DFT results

We ran RPBE on InP [F-43m] (in shear on (111) along [-1-12], other stresses relaxed) and found that its shear stress based on instantaneous area at a shear strain γ of 21% is 5.95 GPa, its shear stress based on instantaneous area at a shear strain γ of 24.5% is 6.72 GPa and its shear stress based on instantaneous area at a shear strain γ of 28% is 7.25 GPa. We ran RPBE on ordered Mn-for-Al substitution (1 per 8 Al sites) in AlN (aluminum nitride) [P6_3mc] (wurtzite phase, neutral Al7MnN8 cell with P3m1 symmetry, sheared on the (10-10) plane in the [-12-10] direction, all other stresses relaxed to zero) and found that its shear stress based on instantaneous area at a shear strain γ of 1.4% is 1.19 GPa, its shear stress based on instantaneous area at a shear strain γ of 3.5% is 2.95 GPa, its shear stress based on instantaneous area at a shear strain γ of 7% is 5.94 GPa, its shear stress based on instantaneous area at a shear strain γ of 10.5% is 8.83 GPa, its shear stress based on instantaneous area at a shear strain γ of 14% is 11.2 GPa and its shear stress based on instantaneous area at a shear strain γ of 17.5% is 13.0 GPa. We ran r²SCAN on an ordered alloy with Al on 1 of 16 Si sites in Si [Fd-3m] (neutral Si15Al cell of symmetry F-43m, in shear on (111) along [11-2], other stresses relaxed) and found that its shear stress based on instantaneous area at a shear strain γ of 21% is 7.24 GPa, its shear stress based on instantaneous area at a shear strain γ of 24.5% is 7.63 GPa, its shear stress based on instantaneous area at a shear strain γ of 28% is 7.96 GPa, its shear stress based on instantaneous area at a shear strain γ of 31.5% is 8.21 GPa, its shear stress based on instantaneous area at a shear strain γ of 35% is 8.19 GPa and its shear stress based on instantaneous area at a shear strain γ of 38.5% is 8.11 GPa. We ran r²SCAN on CoSi2 (cobalt disilicide) [Fm-3m] (cubic fluorite, shear plane (001), shear direction [110], all other σij = 0) (remark: the structure may change to another form before the highest stress; past the first instability in r2SCAN) and found that its shear stress based on instantaneous area at a shear strain γ of 31.5% is 26.7 GPa, its shear stress based on instantaneous area at a shear strain γ of 35% is 28.7 GPa, its shear stress based on instantaneous area at a shear strain γ of 38.5% is 29.3 GPa, its shear stress based on instantaneous area at a shear strain γ of 40.2% is 29.1 GPa and its shear stress based on instantaneous area at a shear strain γ of 42% is 18.8 GPa. When an ordered alloy with Si on 1 of 8 Ge sites in Ge [Fd-3m] (neutral Ge7Si cell of symmetry P-43m, in shear on (111) along [11-2], other stresses relaxed) is calculated with RPBE, the shear stress based on instantaneous area at a shear strain γ of 21% is 5.18 GPa, the shear stress based on instantaneous area at a shear strain γ of 24.5% is 5.24 GPa, the shear stress based on instantaneous area at a shear strain γ of 28% is 5.14 GPa and the shear stress based on instantaneous area at a shear strain γ of 31.5% is 5.06 GPa. We ran RPBE on an ordered alloy with C on 1 of 8 Ga sites in GaAs [F-43m] (neutral Ga7CAs8 cell of symmetry F-43m, in shear on (111) along [11-2], other stresses relaxed) and found that its shear stress based on instantaneous area at a shear strain γ of 1.4% is 0.42 GPa, its shear stress based on instantaneous area at a shear strain γ of 3.5% is 1.03 GPa, its shear stress based on instantaneous area at a shear strain γ of 7% is 1.92 GPa, its shear stress based on instantaneous area at a shear strain γ of 10.5% is 2.69 GPa, its shear stress based on instantaneous area at a shear strain γ of 14% is 3.33 GPa and its shear stress based on instantaneous area at a shear strain γ of 17.5% is 3.82 GPa. We ran RPBE on SiO2 (silica) [P3_121] (low-quartz structure, shear plane (10-11), shear direction [-12-10], all other stresses zero) (remark: the indices depend on the axes' setting, which may be turned 180° about c from the usual one) and found that its shear stress based on instantaneous area at a shear strain γ of 1.4% is 0.90 GPa, its shear stress based on instantaneous area at a shear strain γ of 3.5% is 2.24 GPa, its shear stress based on instantaneous area at a shear strain γ of 5.2% is 3.33 GPa and its shear stress based on instantaneous area at a shear strain γ of 6.1% is 3.83 GPa. We ran RPBE on C (carbon) [Fd-3m] (under (111)[1-10] shear, all other stress components relaxed) and found that its shear stress based on instantaneous area at a shear strain γ of 1.4% is 6.76 GPa, its shear stress based on instantaneous area at a shear strain γ of 3.5% is 16.8 GPa, its shear stress based on instantaneous area at a shear strain γ of 7% is 33.3 GPa, its shear stress based on instantaneous area at a shear strain γ of 10.5% is 48.8 GPa, its shear stress based on instantaneous area at a shear strain γ of 14% is 63.3 GPa and its shear stress based on instantaneous area at a shear strain γ of 17.5% is 76.2 GPa. We ran RPBE on BN (boron nitride) [F-43m] (under (111)[-1-12] shear, all other stress components relaxed) and found that its shear stress based on instantaneous area at a shear strain γ of 21% is 76.3 GPa, its shear stress based on instantaneous area at a shear strain γ of 23.8% is 83.3 GPa, its shear stress based on instantaneous area at a shear strain γ of 24.5% is 83.8 GPa and its shear stress based on instantaneous area at a shear strain γ of 25.4% is 81.5 GPa. When Ir (iridium) [Fm-3m] (relaxed shear on the (111) plane in the [11-2] direction at a fixed hydrostatic pressure of −2 GPa, stress and strain measured from equilibrium at that pressure) is calculated with RPBE, the shear stress based on instantaneous area at a shear strain γ of 1.4% is 2.56 GPa, the shear stress based on instantaneous area at a shear strain γ of 3.5% is 6.26 GPa, the shear stress based on instantaneous area at a shear strain γ of 7% is 11.6 GPa and the shear stress based on instantaneous area at a shear strain γ of 10.5% is 15.6 GPa. When W (tungsten) [Im-3m] (relaxed (112)[-1-11] shear, constant hydrostatic P = 8 GPa, stress and strain measured from the pressurized state) is calculated with GGA-PBEsol, the shear stress based on instantaneous area at a shear strain γ of 1.4% is 2.42 GPa, the shear stress based on instantaneous area at a shear strain γ of 3.5% is 5.96 GPa, the shear stress based on instantaneous area at a shear strain γ of 7% is 11.2 GPa, the shear stress based on instantaneous area at a shear strain γ of 10.5% is 15.6 GPa, the shear stress based on instantaneous area at a shear strain γ of 14% is 18.4 GPa and the shear stress based on instantaneous area at a shear strain γ of 17.5% is 19.5 GPa. We ran GGA-PBEsol on WSi2 (tungsten disilicide) [I4/mmm] (C11b-type, sheared along [110] on the (001) plane, remaining stresses relaxed to zero) and found that its shear stress based on instantaneous area at a shear strain γ of 1.4% is 2.96 GPa, its shear stress based on instantaneous area at a shear strain γ of 3.5% is 7.39 GPa, its shear stress based on instantaneous area at a shear strain γ of 7% is 14.4 GPa, its shear stress based on instantaneous area at a shear strain γ of 10.5% is 20.7 GPa, its shear stress based on instantaneous area at a shear strain γ of 14% is 26.4 GPa and its shear stress based on instantaneous area at a shear strain γ of 17.5% is 31.2 GPa. We ran GGA-PBEsol on RuAl (ruthenium aluminide) [Pm-3m] (relaxed shear on the (110) plane in the [001] direction at a fixed hydrostatic pressure of −2 GPa, stress and strain measured from equilibrium at that pressure) and found that its shear stress based on instantaneous area at a shear strain γ of 1.4% is 1.83 GPa, its shear stress based on instantaneous area at a shear strain γ of 3.5% is 4.53 GPa, its shear stress based on instantaneous area at a shear strain γ of 7% is 8.74 GPa, its shear stress based on instantaneous area at a shear strain γ of 10.5% is 12.4 GPa, its shear stress based on instantaneous area at a shear strain γ of 14% is 15.1 GPa and its shear stress based on instantaneous area at a shear strain γ of 17.5% is 17.0 GPa. We ran RPBE on ZrB2 (zirconium diboride) [P6/mmm] (AlB2-type, (10-11)[-12-10] shear, other stress components relaxed) and found that its shear stress based on instantaneous area at a shear strain γ of 1.4% is 3.41 GPa, its shear stress based on instantaneous area at a shear strain γ of 3.5% is 8.48 GPa, its shear stress based on instantaneous area at a shear strain γ of 7% is 16.7 GPa, its shear stress based on instantaneous area at a shear strain γ of 10.5% is 24.1 GPa, its shear stress based on instantaneous area at a shear strain γ of 14% is 30.6 GPa and its shear stress based on instantaneous area at a shear strain γ of 17.5% is 35.8 GPa. We ran r²SCAN on LiNbO3 (lithium niobate) [R3c] (LiNbO3-type, (01-12)[0-111] shear, other stress components relaxed) and found that its shear stress based on instantaneous area at a shear strain γ of 16.6% is 10.6 GPa, its shear stress based on instantaneous area at a shear strain γ of 17.5% is 10.5 GPa, its shear stress based on instantaneous area at a shear strain γ of 17.9% is 10.1 GPa, its shear stress based on instantaneous area at a shear strain γ of 18.4% is 9.56 GPa, its shear stress based on instantaneous area at a shear strain γ of 19.2% is 8.16 GPa and its shear stress based on instantaneous area at a shear strain γ of 21% is 6.09 GPa.